First-principles data

* BeZnTe₂ (space group I-42d, no. 122): HSE06 theoretical direct band gap 2.87 eV, theoretical Eg (with SOC) 2.50 eV
* CoCuCsF₆ (space group C2/c, no. 15): r²SCAN theoretical direct band gap 0.44 eV
* Cs2Mn3S4 (space group Ibam): HSE06 theoretical direct band gap 3.59 eV
* Ti₂PbSrO₆ (space group Amm2, no. 38): HSE06 theoretical direct band gap 3.00 eV, theoretical Eg (with SOC) 2.99 eV [experimental value: Pb0.5Sr0.5TiO3 (alloy): optical gap 3.55 eV (film)]
* defect chalcopyrite cadmium gallium telluride: HSE06+D3 theoretical direct band gap 2.14 eV, theoretical Eg (with SOC) 1.53 eV, mass density 5.93 g/cm³, energy above the lowest-energy combination of other phases -15 meV atom⁻¹ [experimental value: density 5.77 g/cm³ (defect chalcopyrite)]
* chalcopyrite zinc silicon diarsenide: HSE06 theoretical direct band gap 1.79 eV, mass density 4.66 g/cm³, energy above the lowest-energy combination of other phases -92 meV atom⁻¹ [experimental value: smallest direct gap 2.13 eV (300 K, A transition, electroreflectance), density 4.7 g/cm³ (chalcopyrite)]
* CoLa₂Ba₂Te₂O₁₂ (space group R-3, no. 148): HSE06 theoretical direct band gap 3.98 eV
* VMgNaO₄ (space group Cmcm, no. 63): HSE06 theoretical direct band gap 5.33 eV
* Lu2Mn2O7 (space group Fd-3m): r2SCAN+U theoretical direct band gap 1.81 eV
* CdHgSeS (space group Cc, no. 9): r2SCAN+rVV10 theoretical direct band gap 0.37 eV
* Ba3Sc2O5Cl2 (space group I4/mmm): HSE06 theoretical direct band gap 5.48 eV
* ScAl3N4 (space group Amm2): HSE06 theoretical direct band gap 4.37 eV
* Cs₂MoS₄ (caesium tetrathiomolybdate) (space group Pnma, no. 62): HSE06 theoretical direct band gap 2.55 eV
* AlSiSe₃ (space group P-31m, no. 162): HSE06 theoretical direct band gap 2.98 eV
* Sn₄TeS₃ (space group Pm, no. 6): HSE06 theoretical direct band gap 1.11 eV, theoretical Eg (with SOC) 0.70 eV
* FeGa₃ (iron trigallide) (space group P4₂/mnm, no. 136): r²SCAN theoretical direct band gap 0.89 eV, theoretical Eg (with SOC) 0.61 eV
* Al₂CS (space group I-42d, no. 122): HSE06 theoretical direct band gap 2.51 eV
* Ag₃YP₂S₈ (space group C2/c, no. 15): HSE06 theoretical direct band gap 3.10 eV, mass density 3.82 g/cm³, energy above the lowest-energy combination of other phases 2 meV atom⁻¹
* ScP₅ (space group P2₁/m, no. 11): HSE06 theoretical direct band gap 1.18 eV
* double perovskite WNiCa₂O₆: r2SCAN+U theoretical direct band gap 3.44 eV
* Ga2SiS (space group I-42d): HSE06 theoretical direct band gap 2.26 eV
* TiAs₁₂O₂₀ (space group I23, no. 197): HSE06 theoretical direct band gap 4.44 eV
* Al₂MgGeN₄ (space group Pmn2₁, no. 31): HSE06 theoretical direct band gap 4.85 eV
* wurtzite cadmium(II) selenide (space group P6₃mc, no. 186): HSE06+D3 theoretical direct band gap 1.64 eV, mass density 5.73 g/cm³ [experimental value: band gap 1.7 eV (300 K), density 5.672 g/cm³ (hexagonal, single crystal)]
* CaH₂ (calcium dihydride) (space group P4₂/mnm, no. 136), no spin: r²SCAN theoretical direct band gap 3.30 eV
* KIrS2 (space group R-3m): HSE06 theoretical direct band gap 2.50 eV
* Ba₂GeAs₂ (space group P2₁/c, no. 14): r²SCAN theoretical direct band gap 0.93 eV
* γ-iron(II) orthosilicate: HSE06 theoretical direct band gap 3.21 eV, mass density 4.85 g/cm³, energy above the lowest-energy combination of other phases 27 meV atom⁻¹ [experimental value: density 4.85 g/cm³ (spinel)]
* ZrSrN₂ (space group I4₁/amd, no. 141): HSE06 theoretical direct band gap 0.76 eV
* Mg3MoN4 (space group Pmn21): HSE06 theoretical direct band gap 4.33 eV, theoretical Eg (with SOC) 4.24 eV
* Ti2Sn3O10 (space group Cmm2): HSE06 theoretical direct band gap 3.59 eV
* InAsSe (space group Pnma): HSE06 theoretical direct band gap 1.27 eV